r2SCAN run on monoclinic Ga4Au2Sc3 (C2/m), Zn_Ga (next to 1 Au and 2 Ga), 1/16 substitution finished: substitution energy = 0.16 eV
MS1 run on hexagonal GaInPd2Ti2 (P-6m2), Mg_Ti, 1/12 substitution (remark: doubtful: it includes the strain energy of another functional's geometry) finished: substitution energy = 0.42 eV
r2SCAN run on triclinic Pd5Ti2 (P-1), Zr_Ti, 1/8 substitution finished: substitution energy = -0.27 eV
PBEsol run on monoclinic Ga3PtSr (C2/c), Si_Ga (5-fold site), 1/18 substitution finished: substitution energy = -0.15 eV
r2SCAN run on monoclinic WCa2O5 (C2), Sc_Ca, 1/8 substitution finished: substitution energy = 0.02 eV
PBEsol run on Rh2PtNi (P4/mmm), Ir substituting for Pt, 1 in 8 finished: substitution energy = 0.17 eV
r2SCAN run on monoclinic Al3Ga4N5P2 (Cm), Si_Ga (site 3 of 4), 1/8 substitution finished: substitution energy = 0.32 eV
PET-OMat-S (machine-learned potential) run on rhombohedral Cd5MgS6 (R3), Cu_Cd (site 3 of 3), 1/20 substitution finished: substitution energy = 1.26 eV
r²SCAN+rVV10 run on rhombohedral InZnPtBa (R3m), Al_Pt, 1/8 substitution (remark: doubtful: it includes the strain energy of another functional's geometry) finished: substitution energy = 1.39 eV
PET-OMat-S (machine-learned potential) run on tetragonal Au5MgAs (P4/mmm), Ag_Au (10-fold site), 1/20 substitution finished: substitution energy = 0.06 eV
r²SCAN+SOC run on tetragonal Pt9YMg2 (P4/mmm), Cd_Mg, 1/4 substitution finished: substitution energy = 1.56 eV
r²SCAN+rVV10 run on stannite-type ZnCu2SiTe4, Co_Zn, 1/4 substitution finished: substitution energy = 1.04 eV
PBEsol run on antifluorite dimagnesium carbide, W_Mg, 1/32 substitution (remark: doubtful) finished: substitution energy = 2.86 eV
HSE06 run on orthorhombic NiRh4Ca2B4 (Fmmm), Cu_Rh (site 1 of 2), 1/12 substitution finished: substitution energy = 2.15 eV
LDA run on β-magnesium molybdate, Au_Mg (site 2 of 2), 1/4 substitution (remark: doubtful: it includes the strain energy of another functional's geometry) finished: substitution energy = 8.02 eV
PET-OMat-S (machine-learned potential) run on tetragonal MnTa3 (P4/mmm), vanadium dopant on a Ta site (13-fold site), 1/24 substitution finished: substitution energy = 0.26 eV
OFR2 run on cubic Pa3P4 (I-43d), Cl_P, 1/16 substitution (remark: doubtful: it includes the strain energy of another functional's geometry) finished: substitution energy = 0.15 eV
LDA run on monoclinic ordered Cd0.6Hg0.4Se (Cm), P_Se (site 3 of 5), 1/15 substitution (remark: doubtful: it includes the strain energy of another functional's geometry) finished: substitution energy = 1.81 eV
PET-OMat-S (machine-learned potential) run on alpha-chromium metal, Co_Cr, 1/32 substitution finished: substitution energy = 0.64 eV
PET-MAD-S 1.6 (machine-learned potential) run on trigonal Al2TaSr3O9 (P-3m1), Hf_Sr (site 2 of 2), 1/9 substitution finished: substitution energy = -4.17 eV
PET-OMat-S (machine-learned potential) run on cubic Al2Pd (Fm-3m), Pb_Al, 1/32 substitution finished: substitution energy = 1.34 eV
r2SCAN run on hexagonal Al5W (P6322), Ir_W, 1/8 substitution (remark: doubtful) finished: substitution energy = -0.79 eV
PET-OMat-S (machine-learned potential) run on tetragonal ZrGeO4 (zirconium germanate) (I41/a), Li_Zr, 1/8 substitution finished: substitution energy = 11.23 eV
r²SCAN+rVV10 run on A15 RhNb3, Li_Nb, 1/24 substitution finished: substitution energy = 1.45 eV
LDA run on cubic Ni2As (Fm-3m), Pt_Ni, 1/16 substitution (remark: doubtful: it includes the strain energy of another functional's geometry) finished: substitution energy = 0.43 eV
r2SCAN run on powellite (calcium molybdate), Pd_Mo, 1/4 substitution finished: substitution energy = 11.41 eV
PBEsol run on monoclinic W3NbCN3 (Cm), Sb_W (next to 1 C and 5 N), 1/9 substitution finished: substitution energy = 4.11 eV
LDA run on monoclinic Al4Ga4N7P (Pm), Ge_Al (site 1 of 4), 1/8 substitution (remark: doubtful: it includes the strain energy of another functional's geometry) finished: substitution energy = 3.27 eV
MS1 run on tetragonal Cu3SbTe4 (I-42m), Ag_Cu (site 2 of 2), 1/12 substitution (remark: doubtful: it includes the strain energy of another functional's geometry) finished: substitution energy = 0.09 eV
PBEsol run on monoclinic Al3In3P5Sb (Pm), Cd_In (next to 3 P and 1 Sb), 1/6 substitution finished: substitution energy = 0.45 eV
r2SCAN run on monoclinic Al6CuTi7 (P2/m), Mo_Ti (site 2 of 4), 1/14 substitution finished: substitution energy = 0.33 eV
r2SCAN run on AlCoCl6, Zn_Co in a sheet, 1/4 substitution (remark: doubtful: the cells may be in different spin or electronic states, so their differences needn't come from the stated change) finished: substitution energy = 1.66 eV